Simulation summary

Calculations on C4H12F3FeN2O4S [P-1, triclinic] with r2SCAN+rVV10 yield a second-order elastic constant C24 of 1.2 GPa, a second-order elastic constant C25 of -0.2 GPa, a second-order elastic constant C26 of 0.4 GPa, a second-order elastic constant C34 of 1.4 GPa, a second-order elastic constant C35 of 1.2 GPa and a second-order elastic constant C36 of 3.2 GPa.
Calculations on Y2TiZnAs2O2 [P-4m2, tetragonal] with r²SCAN yield a second-order elastic constant C11 of 181 GPa, a second-order elastic constant C12 of 58.2 GPa, a second-order elastic constant C13 of 50.6 GPa, a second-order elastic constant C33 of 118 GPa, a second-order elastic constant C44 of 32.4 GPa and a second-order elastic constant C66 of 72.9 GPa.
With r2SCAN+rVV10, we obtain for InSb4Te7 [P-3m1, trigonal] a second-order elastic constant C11 of 68.2 GPa, a second-order elastic constant C12 of 28.7 GPa, a second-order elastic constant C13 of 21.2 GPa, a second-order elastic constant C33 of 38.5 GPa, a second-order elastic constant C44 of 21.2 GPa and a second-order elastic constant C14 of 10.8 GPa.
Calculations on In2Te5 [I4/m, tetragonal] with r2SCAN+rVV10 yield a second-order elastic constant C11 of 44.9 GPa, a second-order elastic constant C12 of 4.6 GPa, a second-order elastic constant C13 of 9.8 GPa, a second-order elastic constant C33 of 60.2 GPa, a second-order elastic constant C44 of 13.9 GPa and a second-order elastic constant C66 of 16.4 GPa.
Calculations on TbCo2B2 [I4/mmm, tetragonal] with r²SCAN yield a second-order elastic constant C11 of 355 GPa, a second-order elastic constant C12 of 107 GPa, a second-order elastic constant C13 of 81.2 GPa, a second-order elastic constant C33 of 213 GPa, a second-order elastic constant C44 of 101 GPa and a second-order elastic constant C66 of 163 GPa.
With r2SCAN+rVV10, we obtain for Pd2Te3 [P-3m1] a second-order elastic constant C11 of 130 GPa, a second-order elastic constant C12 of 69.7 GPa, a second-order elastic constant C13 of 54.7 GPa, a second-order elastic constant C33 of 90.4 GPa, a second-order elastic constant C44 of 31.1 GPa and a second-order elastic constant C14 of 10.6 GPa.
Calculations on Pd3AuSn2 [P-3m1, trigonal] with r²SCAN yield a second-order elastic constant C11 of 183 GPa, a second-order elastic constant C12 of 142 GPa, a second-order elastic constant C13 of 105 GPa, a second-order elastic constant C33 of 180 GPa, a second-order elastic constant C44 of 18.0 GPa and a second-order elastic constant C14 of 8.9 GPa.
Calculations on MgFeGa4O8 [Cm, monoclinic] with r2SCAN+U yield a second-order elastic constant C44 of 27.9 GPa, a second-order elastic constant C55 of 31.4 GPa, a second-order elastic constant C66 of 89.6 GPa, a second-order elastic constant C15 of -21.4 GPa, a second-order elastic constant C25 of 20.2 GPa and a second-order elastic constant C35 of 1.2 GPa.
With r²SCAN, we obtain for Sm2MnGa6 [Fm-3m, cubic] a second-order elastic constant C11 of 176 GPa, a second-order elastic constant C12 of 32.5 GPa and a second-order elastic constant C44 of 35.8 GPa.
Calculations on Ba4BiP2 [I-42d, tetragonal] with r2SCAN+rVV10 (remark: elastically unstable) yield a second-order elastic constant C11 of 53.2 GPa, a second-order elastic constant C12 of 18.2 GPa, a second-order elastic constant C13 of 19.1 GPa, a second-order elastic constant C33 of 67.9 GPa, a second-order elastic constant C44 of 9.5 GPa and a second-order elastic constant C66 of -0.5 GPa.
Calculations on VAsP [C2/m] with r²SCAN yield a second-order elastic constant C46 of 21.9 GPa.
With r²SCAN, we obtain for Sr2AlGe3 [Pnma, orthorhombic] a second-order elastic constant C11 of 82.0 GPa, a second-order elastic constant C12 of 37.4 GPa, a second-order elastic constant C13 of 26.0 GPa, a second-order elastic constant C22 of 75.3 GPa, a second-order elastic constant C23 of 25.7 GPa and a second-order elastic constant C33 of 102 GPa.
With r²SCAN, we obtain for Ge7Si9 [Pm] a second-order elastic constant C46 of 0.0 GPa.
With r²SCAN, we obtain for Sc2TaB6 [P6/mmm, hexagonal] a second-order elastic constant C11 of 600 GPa, a second-order elastic constant C12 of 50.4 GPa, a second-order elastic constant C13 of 99.0 GPa, a second-order elastic constant C33 of 447 GPa and a second-order elastic constant C44 of 248 GPa.
With r²SCAN, we obtain for CsNO3 [Pmmn, orthorhombic] a second-order elastic constant C11 of 27.3 GPa, a second-order elastic constant C12 of 8.1 GPa, a second-order elastic constant C13 of 11.4 GPa, a second-order elastic constant C22 of 42.6 GPa, a second-order elastic constant C23 of 17.9 GPa and a second-order elastic constant C33 of 41.7 GPa.
With r²SCAN, we obtain for MnSiB [P2_1/m, monoclinic] a second-order elastic constant C11 of 503 GPa, a second-order elastic constant C12 of 111 GPa, a second-order elastic constant C13 of 74.2 GPa, a second-order elastic constant C22 of 323 GPa, a second-order elastic constant C23 of 164 GPa and a second-order elastic constant C33 of 381 GPa.